DFT results

Calculations on a sulfur substitutional on oxygen in monoclinic gallium oxide (3-coordinate O site, mean O–Ga bond length 1.91 Å, spin-only moments 0 μB (charge +4) and 1 μB (charge +3), charge +4 in a higher-lying local minimum) with HISS (remark: it has rearranged away from the named sites; the same atoms are lower as another defect; one charge is never the lowest (negative U)) yield an offset ΔQ of the potential energy curve minima for charge states +4 and +3 of 6.68 amu^½ Å and a maximum displacement of any atom between the q = +4 and q = +3 geometries of 0.66 Å. With HSE06+D3(BJ), we obtain for a near-interfacial H_i defect in the a-Al2O3/single-layer WSe2 heterostructure (site in a-Al2O3 at 3.3 Å from interface no. 2, bound to 1 O in the +1 state and to 2 Al in the -1 state) (remark: one site in one model; includes a wider rearrangement of the stack; this method missed its lab check; includes rebonding) a total mass-weighted displacement, +1/-1 of 17.1 amu^½ Å. With HSE06 hybrid DFT, we obtain for a titanium substitutional on silicon next to a carbon substitutional on silicon in beta-silicon nitride [P63/m] (net magnetization 0 μB (q = -2), 1 μB (q = -3), metastable geometry for q = -3) (remark: the spin is unsure) an offset ΔQ of the potential energy curve minima for charge states -2 and -3 of 1.44 amu^½ Å and a maximum displacement of any atom between the q = -2 and q = -3 geometries of 0.18 Å. With DD-r2SCAN, we obtain for a silicon-site vacancy next to a scandium substitutional on silicon in 4H-silicon carbide [P63mc] (both on k sites of Si, spin moment 1 μB in charge state 0 and 2 μB in charge state -1) (remark: the same atoms are lower as another defect; the spin is unsure; may be a broken-symmetry spin state) an offset ΔQ of the potential energy curve minima for charge states 0 and -1 of 1.03 amu^½ Å and a maximum displacement of any atom between the q = 0 and q = -1 geometries of 0.19 Å. Calculations on the hydrogen interstitial next to a silicon-site vacancy in α-quartz silica [P3221] (net magnetization 1 μB (q = -2), 0 μB (q = -3), metastable geometry for q = -3) with HSE06 hybrid DFT (remark: one charge is never the lowest (negative U); an unsure charge correction) yield an offset ΔQ of the potential energy curve minima for charge states -2 and -3 of 12.87 amu^½ Å and a maximum displacement of any atom between the q = -2 and q = -3 geometries of 1.24 Å. Calculations on a vacancy of O in alpha-quartz GeO2 [P3121] (net spin 0 μB at charge +2 and 1 μB at charge +1) with HSE06 hybrid DFT (remark: one charge is never the lowest (negative U)) yield an offset ΔQ of the potential energy curve minima for charge states +2 and +1 of 12.44 amu^½ Å and a maximum displacement of any atom between the q = +2 and q = +1 geometries of 1.26 Å. With DD-r2SCAN, we obtain for an oxygen self-interstitial next to an aluminum substitutional on zinc in IGZO (InGaZnO4) [P2/m] (cation-ordered structure, total magnetic moment 1 μB for q = 0 and 0 μB for q = -1) (remark: one charge is never the lowest (negative U)) an offset ΔQ of the potential energy curve minima for charge states 0 and -1 of 3.83 amu^½ Å and a maximum displacement of any atom between the q = 0 and q = -1 geometries of 0.29 Å. Calculations on the hydrogen interstitial next to a silicon substitutional on aluminum in α-alumina (net magnetization 1 μB (q = +1), 0 μB (q = 0), metastable geometry for q = 0) with HISS (remark: one charge is never the lowest (negative U)) yield an offset ΔQ of the potential energy curve minima for charge states +1 and 0 of 2.64 amu^½ Å and a maximum displacement of any atom between the q = +1 and q = 0 geometries of 0.30 Å. Calculations on the chlorine interstitial next to a substitutional carbon impurity in silicon (Si) (net magnetization 1 μB (q = 0), 0 μB (q = -1), metastable geometry for q = 0) with DD-r2SCAN (remark: it has rearranged away from the named sites) yield an offset ΔQ of the potential energy curve minima for charge states 0 and -1 of 2.73 amu^½ Å and a maximum displacement of any atom between the q = 0 and q = -1 geometries of 0.40 Å. With HSE06 hybrid DFT, we obtain for a vanadium substitutional on hafnium in hafnium silicate (HfSiO4) [I41/amd] (total magnetic moment 2 μB for q = -1 and 3 μB for q = -2) an offset ΔQ of the potential energy curve minima for charge states -1 and -2 of 2.44 amu^½ Å and a maximum displacement of any atom between the q = -1 and q = -2 geometries of 0.28 Å. With DD-r2SCAN, we obtain for an arsenic-site vacancy next to a zinc substitutional on gallium in gallium arsenide (GaAs) (net magnetization 0 μB (q = 0), 1 μB (q = -1), metastable geometry for q = 0) (remark: one charge is never the lowest (negative U)) an offset ΔQ of the potential energy curve minima for charge states 0 and -1 of 5.35 amu^½ Å and a maximum displacement of any atom between the q = 0 and q = -1 geometries of 0.59 Å. With HISS, we obtain for a nitrogen-site vacancy next to an arsenic substitutional on nitrogen in gallium nitride (GaN) (net magnetization 0 μB (q = +1), 1 μB (q = 0), metastable geometry for q = +1) an offset ΔQ of the potential energy curve minima for charge states +1 and 0 of 3.19 amu^½ Å and a maximum displacement of any atom between the q = +1 and q = 0 geometries of 0.21 Å. Calculations on the hydrogen interstitial next to a titanium substitutional on hafnium in m-hafnium oxide (net magnetization 0 μB (q = +1), 1 μB (q = 0), metastable geometry for q = +1) with HISS yield an offset ΔQ of the potential energy curve minima for charge states +1 and 0 of 1.73 amu^½ Å and a maximum displacement of any atom between the q = +1 and q = 0 geometries of 0.14 Å. With r2SCAN meta-GGA, we obtain for an oxygen-site vacancy next to an indium-site vacancy in bixbyite indium oxide (In site type: 6 × O at mean 2.19 Å, spin polarization 1 μB at q = 0 and 0 μB at q = -1) (remark: one charge is never the lowest (negative U)) an offset ΔQ of the potential energy curve minima for charge states 0 and -1 of 2.61 amu^½ Å and a maximum displacement of any atom between the q = 0 and q = -1 geometries of 0.14 Å. With HISS, we obtain for a platinum substitutional on zirconium in monoclinic zirconia [P21/c] (net magnetization 1 μB (q = -1), 0 μB (q = -2), metastable geometry for q = -1) (remark: one charge is never the lowest (negative U)) an offset ΔQ of the potential energy curve minima for charge states -1 and -2 of 2.98 amu^½ Å and a maximum displacement of any atom between the q = -1 and q = -2 geometries of 0.18 Å. Calculations on interstitial O in cubic Y2O3 [Ia-3] (net spin 0 μB at charge +2 and 1 μB at charge +1) with DD-r2SCAN yield an offset ΔQ of the potential energy curve minima for charge states +2 and +1 of 7.50 amu^½ Å and a maximum displacement of any atom between the q = +2 and q = +1 geometries of 1.22 Å.